DFT results

Crystal & Symmetry & System & Functional & Remark & Result \\
\hline
RbKAuBr4 & Pmmm & - & r²SCAN & - & calculated E_gap 0.00 eV \\
SbPS & P4/nmm & - & rVV10 & - & calculated E_gap 0.00 eV \\
CrPt2Ga & P4/mmm & - & v2-sregTM & - & calculated E_gap 0.00 eV \\
Ti2CuAl & Pmmm & at 8 GPa & PBEsol & - & V/N 13.9 Å^3/atom \\
WRh3 & P6_3/mmc & - & PBEsol & - & DOS within ~0.2 eV of E_F 0.737 states/eV per atom; Voigt–Reuss–Hill shear modulus 158.7 GPa; modulus of elasticity (Hill average) 408.8 GPa; stiffness matrix element C11 536.8 GPa; stiffness matrix element C12 194.8 GPa; stiffness matrix element C13 211.1 GPa \\
MnFePdNi & Pmmm & at 3 GPa & TPSS & - & net magnetization 0.00 Bohr magnetons per atom \\
MnCoGe & P6_3/mmc & -1.5% uniaxial strain along [11-20] & PBEsol+DMFT & - & calculated E_gap 0.00 eV \\
TiVO3 & R3c & - & TPSS & not the ground state & maximum local spin moment 1.850 Bohr magnetons \\